Relaxed structures from a DFT study of N on O's site near the interface of SiO2 on Si(001)

They can include metastable forms and reference structures, such as a clean host or a free molecule. Learned potentials proposed many of the starting structures, and made any amorphous part.

A periodic cell (H12NO171Si332, net moment 1 μB), relaxed in HSE06:
516
Lattice="12.1738 12.1738 0 -12.1738 12.1738 0 -0.3008 0.1299 29.8115" pbc="T T T"
O 0.976 8.329 0.035
O 0.972 20.506 0.033
O 5.982 6.084 0.132
Si -2.799 11.265 0.127
Si 9.371 11.263 0.132
O 5.988 18.259 0.135
O -8.348 13.551 0.252
O 3.823 13.552 0.254
Si 2.471 8.949 0.428
Si 2.466 21.132 0.42
O -1.738 10.117 0.509
O -1.739 22.29 0.513
Si 4.492 5.561 0.649
Si -9.902 13.102 0.567
Si 2.27 13.098 0.565
Si -4.699 6.627 0.697
Si -0.441 7.686 0.656
Si -5.04 10.573 0.653
Si 7.131 10.572 0.655
Si -6.87 14.091 0.722
Si 5.302 14.091 0.722
Si 4.498 17.739 0.653
Si -4.705 18.8 0.696
Si -0.443 19.861 0.655
Si -0.262 3.915 0.768
Si -0.26 16.087 0.766
Si -2.608 3.297 0.926
Si -2.606 15.47 0.928
O -2.301 12.505 1.019
O 9.87 12.504 1.021
Si -9.844 10.985 1.703
Si 2.331 10.983 1.702
Si 3.526 7.341 1.845
Si 3.527 19.523 1.839
Si -1.257 9.441 1.943
Si -6.05 12.252 1.949
Si -1.257 21.614 1.947
Si 1.123 2.438 1.973
Si -0.067 5.878 2.009
Si -4.959 8.598 1.955
Si 7.212 8.596 1.956
Si 6.123 12.253 1.951
Si 1.123 14.609 1.973
Si -0.066 18.051 2.005
Si -3.753 4.978 2.064
Si -7.346 15.915 2.078
Si 4.829 15.916 2.079
Si -3.753 17.152 2.062
Si -2.508 13.576 2.24
Si 9.664 13.577 2.239
Si 0.526 10.417 3.184
Si -7.992 11.561 3.163
Si 4.181 11.561 3.164
Si 0.526 22.592 3.186
Si 2.928 3.146 3.33
Si 1.772 6.643 3.28
Si -6.841 8.015 3.255
Si 5.332 8.013 3.257
Si -3.125 9.098 3.35
Si 2.928 15.319 3.329
Si 1.774 18.82 3.274
Si -1.919 5.562 3.41
Si 9.048 9.097 3.351
Si -5.527 16.463 3.425
Si 6.647 16.463 3.426
Si -1.918 17.736 3.407
Si -0.586 1.782 3.464
Si -4.362 12.864 3.456
Si 7.811 12.865 3.456
Si -0.585 13.955 3.465
Si 1.133 8.551 4.559
Si -7.416 9.806 4.644
Si 4.756 9.806 4.644
Si -8.622 13.398 4.572
Si 3.551 13.398 4.572
Si 1.133 20.725 4.558
Si -1.292 3.68 4.705
Si 2.37 4.919 4.738
Si -6.178 6.183 4.653
Si 5.997 6.182 4.655
Si -3.726 10.963 4.687
Si 8.447 10.963 4.687
Si -0.043 12.11 4.739
Si -1.292 15.854 4.703
Si 2.37 17.095 4.734
Si -0.044 24.285 4.739
Si -2.516 7.349 4.778
Si -4.965 14.66 4.801
Si 7.209 14.66 4.802
Si -2.516 19.522 4.778
Si -0.645 7.975 6.033
Si 2.935 9.159 5.986
Si -5.575 10.371 6.024
Si 6.598 10.37 6.024
Si -10.388 12.787 6.026
Si 1.785 12.786 6.026
Si -6.839 14.011 6.029
Si 5.335 14.011 6.029
Si 4.206 17.707 6.049
Si -0.644 20.149 6.032
Si 2.936 21.332 5.985
Si -3.104 3.076 6.088
Si 0.525 4.307 6.057
Si 4.207 5.532 6.05
Si -4.371 6.74 6.069
Si -1.908 11.559 6.06
Si 10.265 11.559 6.06
Si -3.104 15.25 6.087
Si 0.525 16.482 6.054
Si -4.37 18.912 6.07
Si 1.145 2.457 7.374
Si -3.742 4.906 7.418
Si -0.071 6.137 7.398
Si 3.57 7.356 7.387
Si -4.968 8.562 7.418
Si 7.206 8.561 7.417
Si -1.292 9.758 7.428
Si -9.813 10.969 7.387
Si 2.36 10.969 7.388
Si -6.186 12.199 7.385
Si 5.987 12.198 7.385
Si -2.503 13.406 7.404
Si 9.671 13.406 7.404
Si 1.145 14.631 7.372
Si -7.395 15.852 7.388
Si 4.778 15.853 7.387
Si -3.742 17.079 7.419
Si -0.07 18.311 7.396
Si 3.57 19.529 7.386
Si -1.292 21.932 7.427
Si -0.679 1.86 8.746
Si -4.35 12.815 8.736
Si 7.824 12.815 8.736
Si -0.678 14.035 8.745
Si -9.216 15.254 8.742
Si 2.958 15.254 8.742
Si -1.902 5.524 8.751
Si 1.755 6.728 8.751
Si -6.784 7.94 8.773
Si 5.39 7.94 8.773
Si -3.13 9.146 8.777
Si 0.533 10.398 8.762
Si -8 11.576 8.751
Si 4.174 11.576 8.751
Si -5.572 16.447 8.76
Si 6.601 16.448 8.759
Si -1.901 17.697 8.751
Si 1.754 18.901 8.751
Si -3.13 21.319 8.776
Si 0.532 22.572 8.762
Si -1.277 3.695 10.106
Si 2.372 4.9 10.111
Si -2.538 7.305 10.135
Si 1.123 8.551 10.092
Si -7.389 9.768 10.117
Si 4.785 9.768 10.116
Si -3.739 11 10.1
Si 8.435 10.999 10.099
Si -12.25 12.231 10.117
Si -0.076 12.231 10.117
Si -8.613 13.422 10.092
Si 3.561 13.422 10.092
Si -4.941 14.634 10.114
Si 7.232 14.635 10.113
Si -1.277 15.868 10.106
Si 2.371 17.073 10.111
Si -6.187 18.267 10.132
Si 5.986 18.267 10.132
Si -2.537 19.478 10.135
Si 1.122 20.724 10.091
Si 2.947 9.139 11.439
Si -6.783 14.022 11.444
Si 5.391 14.022 11.443
Si 2.946 21.312 11.438
Si -3.113 3.105 11.462
Si 0.566 4.277 11.469
Si 4.169 5.495 11.517
Si -4.361 6.677 11.505
Si -0.697 7.928 11.453
Si -5.565 10.4 11.459
Si 6.61 10.398 11.458
Si -1.916 11.63 11.453
Si 10.257 11.629 11.453
Si -10.43 12.838 11.479
Si 1.744 12.838 11.479
Si -3.112 15.278 11.463
Si 0.567 16.45 11.47
Si 4.168 17.668 11.516
Si -4.359 18.85 11.505
Si -0.697 20.101 11.453
Si -0.037 6.103 12.801
Si 3.529 7.347 12.846
Si -4.989 8.55 12.778
Si 7.186 8.549 12.777
Si -1.344 9.769 12.759
Si -9.845 10.962 12.758
Si 2.329 10.962 12.76
Si -6.179 12.227 12.823
Si 5.996 12.226 12.822
Si -2.497 13.474 12.817
Si 9.676 13.473 12.816
Si -7.37 15.812 12.846
Si 4.803 15.812 12.845
Si -0.037 18.276 12.801
Si 3.528 19.52 12.845
Si -1.344 21.942 12.759
Si 1.183 2.485 12.887
Si -3.733 4.862 12.914
Si 1.184 14.658 12.889
Si -3.731 17.036 12.915
Si -3.188 9.201 14.106
Si 8.986 9.201 14.106
Si 0.498 10.323 14.079
Si -8.038 11.556 14.117
Si 4.139 11.554 14.118
Si 0.498 22.496 14.078
Si -0.682 1.903 14.202
Si -1.822 5.511 14.174
Si 1.734 6.695 14.238
Si -6.804 7.98 14.152
Si 5.372 7.979 14.152
Si -4.348 12.926 14.156
Si 7.824 12.926 14.156
Si -0.681 14.077 14.205
Si -1.82 17.684 14.177
Si 1.734 18.867 14.239
Si -9.127 15.187 14.281
Si 3.048 15.186 14.282
Si -5.6 16.397 14.276
Si 6.573 16.396 14.276
Si -2.458 7.405 15.416
Si -3.806 11.068 15.424
Si 8.367 11.067 15.424
Si -0.103 12.15 15.406
Si -2.459 19.578 15.417
Si -0.104 24.323 15.403
Si -6.201 6.166 15.476
Si 1.052 8.543 15.546
Si -7.405 9.786 15.528
Si 4.772 9.784 15.529
Si -6.201 18.339 15.48
Si 1.052 20.717 15.545
Si -1.258 3.713 15.624
Si 2.499 4.894 15.594
Si -8.589 13.271 15.615
Si 3.588 13.271 15.617
Si -1.253 15.887 15.629
Si 2.5 17.066 15.595
Si -5.031 14.566 15.746
Si 7.139 14.564 15.748
Si -4.234 6.597 16.634
Si -4.233 18.77 16.637
Si -1.894 11.431 16.71
Si 10.28 11.431 16.708
Si -9.341 9.351 16.803
Si 2.835 9.35 16.803
Si -5.74 10.929 16.755
Si 6.436 10.927 16.758
Si -10.405 12.269 16.792
Si 1.774 12.269 16.791
Si -3.292 3.56 16.878
Si 0.675 4.319 16.914
Si -0.924 8.456 16.867
Si -3.289 15.734 16.879
Si 0.682 16.489 16.924
Si -0.924 20.63 16.866
Si 4.304 5.572 17.004
Si -6.647 13.215 16.989
Si 5.526 13.211 16.997
Si 4.305 17.747 17.001
O -3.885 5.071 17.108
O -3.883 17.244 17.111
O -1.437 9.951 17.234
O -1.436 22.125 17.233
O -9.852 10.817 17.304
O 2.327 10.817 17.303
O 0.398 5.768 17.599
O 0.403 17.939 17.607
H -7.382 16.52 17.7
H 4.794 16.52 17.698
O -4.33 7.635 17.889
H -2.136 12.311 17.883
H 10.038 12.311 17.88
O -4.326 19.807 17.893
O 3.083 8.418 18.141
O -5.303 10.159 18.149
O 3.081 20.592 18.14
O 1.032 3.332 18.164
O 6.876 10.158 18.151
O -10.923 12.927 18.187
O 1.264 12.927 18.187
O 1.046 15.506 18.175
O -2.957 3.115 18.418
O -0.833 7.835 18.373
O -2.952 15.288 18.419
O -0.831 20.009 18.372
Si 4.152 7.298 18.644
Si 4.15 19.471 18.642
Si -0.469 6.341 18.831
Si -5.147 8.682 18.795
Si 7.031 8.682 18.799
Si -0.468 18.516 18.834
Si 1.57 2.083 19.027
O -1.805 5.464 18.981
O -6.631 8.068 18.951
O 5.546 8.069 18.951
Si 1.577 14.251 19.037
O -1.804 17.64 18.983
Si -7.587 13.508 19.196
Si 4.593 13.498 19.215
O 3.186 14.347 19.241
O -8.994 14.353 19.213
Si -2.51 4.15 19.59
Si -2.507 16.324 19.591
O -7.871 12.022 19.817
O 4.302 12.015 19.84
O 3.728 6.719 20.124
O 3.723 18.887 20.12
O 0.405 6.332 20.167
O -4.341 8.837 20.181
O 7.835 8.836 20.187
O -6.579 14.309 20.179
O 5.623 14.28 20.191
O 0.403 18.513 20.172
O 0.775 1.976 20.432
O -3.77 4.648 20.44
O 0.764 14.131 20.432
O -3.767 16.818 20.444
O -1.423 3.405 20.483
O -1.417 15.583 20.485
H -10.058 11.003 20.609
H 2.114 11.022 20.656
O -6.091 17.909 20.804
O 6.081 17.915 20.802
O -4.212 13.624 21.041
H 2.403 7.969 21.067
O 8.72 11.145 21.149
Si -8.728 11.393 21.069
Si 3.454 11.394 21.101
O 10.589 13.044 21.145
O 8.001 13.636 21.088
H 2.405 20.144 21.069
Si -0.642 2.196 21.177
O -3.461 11.146 21.156
O -1.618 13.059 21.16
Si -0.65 14.364 21.179
Si 4.709 6.357 21.385
Si 4.703 18.53 21.382
Si -4.905 4.926 21.527
Si -4.064 9.695 21.523
Si 8.118 9.695 21.527
Si -5.647 14.198 21.493
Si 6.551 14.196 21.511
Si -4.903 17.093 21.529
Si 0.532 6.964 21.642
Si 0.537 19.137 21.65
O 1.697 8.074 21.71
O -7.977 10.109 21.7
O 4.202 10.098 21.713
Si -3.101 12.627 21.66
Si 9.113 12.615 21.665
O 1.704 20.245 21.718
O -0.861 7.66 22.041
O -5.456 15.683 22.099
O 6.718 15.69 22.098
O -0.851 19.836 22.056
O -7.145 7.7 22.205
O 5.047 7.697 22.207
O -8.845 12.528 22.22
O 4.01 5.233 22.304
O -5.466 9.803 22.302
O 6.718 9.806 22.31
O 3.366 12.52 22.263
O 4.012 17.4 22.3
O -3.001 9.008 22.502
O -2.989 21.188 22.506
O 0.797 5.714 22.631
Si -6.951 9.255 22.594
Si 5.235 9.251 22.603
O -6.336 13.256 22.625
O 0.804 17.882 22.632
O -0.395 2.658 22.706
O 5.874 13.257 22.652
O -0.383 14.834 22.704
O -4.404 5.815 22.782
O -4.401 17.982 22.785
O -2.207 4.564 23.203
Si -1.799 8.228 23.208
Si -7.853 13.316 23.213
Si 4.36 13.314 23.248
O -8.293 14.863 23.174
O 3.912 14.859 23.2
O -2.206 16.729 23.212
Si -1.792 20.406 23.221
O 9.04 12.718 23.279
O -3.243 12.771 23.27
Si 3.875 4.238 23.57
Si 3.888 16.413 23.576
Si -1.162 3.515 23.843
Si -1.153 15.684 23.844
Si -3.219 5.636 23.867
Si -3.216 17.808 23.87
O -2.438 7.026 24.09
O -2.438 19.199 24.093
Si 1.085 5.333 24.162
O -0.916 9.144 24.212
O -7.183 9.425 24.195
O 5.003 9.414 24.205
Si 1.093 17.498 24.163
O -0.91 21.321 24.229
O 2.462 4.527 24.276
N -0.831 12.39 24.345
O 2.47 16.693 24.276
O 11.305 12.417 24.483
Si -2.361 13.107 24.578
Si 9.858 13.117 24.604
O -0.08 4.344 24.71
O -7.935 12.641 24.69
O 4.3 12.648 24.731
O -0.073 16.51 24.712
O -7.13 16.687 24.662
O 5.055 16.71 24.662
O -2.051 2.527 24.755
O -2.027 14.679 24.753
O 1.158 6.686 25.023
O -10.475 12.002 24.98
O 1.778 11.972 25.028
O 1.159 18.849 25.027
O 4.817 7.044 25.147
O 4.806 19.238 25.159
O -3.763 5.105 25.282
O -3.761 17.276 25.286
Si -6.74 8.518 25.465
Si 5.446 8.495 25.468
O -5.117 8.508 25.626
O 7.069 8.497 25.629
Si -11.949 12.157 25.626
Si 0.279 12.168 25.603
Si -1.001 9.376 25.819
Si -9.087 12.289 25.773
Si 3.156 12.283 25.82
Si -0.993 21.545 25.839
Si 4.952 5.603 25.854
O -3.135 12.614 25.886
O 9.071 12.633 25.906
Si 4.957 17.796 25.858
O -2.587 9.416 26.11
O -2.579 21.589 26.122
O -0.266 10.765 26.252
O -0.241 22.917 26.301
Si 1.139 7.393 26.471
O 2.271 8.549 26.515
Si 1.134 19.552 26.475
O 2.265 20.707 26.512
O 0.322 1.307 26.596
O -0.29 8.152 26.622
Si -4.099 9.265 26.639
Si 8.079 9.268 26.641
O 0.374 13.499 26.566
O -0.297 20.304 26.629
O -5.879 5.74 26.74
O -8.866 11.019 26.742
O -9.261 13.578 26.745
O -5.886 17.894 26.74
Si -4.412 5.072 26.754
O 3.69 5.223 26.765
O -4.708 10.752 26.846
O 7.474 10.76 26.828
O 3.384 11.015 26.79
O 2.964 13.574 26.786
Si -4.412 17.243 26.756
O 3.699 17.405 26.77
O -7.36 8.996 26.885
O 4.829 8.951 26.896
Si -3.888 12.098 27.197
Si 8.293 12.103 27.197
O -4.698 15.726 27.211
O 7.463 15.731 27.209
Si -8.854 9.494 27.267
Si 3.347 9.479 27.282
Si -10.61 14.107 27.477
Si 1.597 14.107 27.48
O 1.752 3.555 27.632
O 1.409 6.218 27.573
O 1.775 15.728 27.637
O 1.41 18.383 27.58
Si 2.489 5.01 27.811
O -3.441 5.878 27.774
O -4.884 13.216 27.779
O 7.292 13.218 27.775
Si 2.501 17.185 27.816
O -3.448 18.06 27.773
O -3.998 8.467 28.037
O -4.004 20.652 28.044
O -2.839 11.736 28.372
O 9.331 11.731 28.378
Si -4.877 14.693 28.429
Si 7.294 14.695 28.427
Si -3.428 7.152 28.806
Si -3.435 19.332 28.808
O -9.162 9.396 28.854
O 3.028 9.37 28.867
O -10.886 13.398 28.908
O 1.287 13.396 28.904
H -0.165 4.28 29.17
H -6.132 10.485 29.226
H 6.041 10.487 29.227
H -0.163 16.448 29.167
O 3.172 5.178 29.273
O -1.903 7.425 29.345
O -6.27 14.772 29.265
O 5.902 14.769 29.264
O 3.18 17.355 29.278
O -1.909 19.602 29.348
O -3.612 14.99 29.38
O 8.56 14.996 29.376
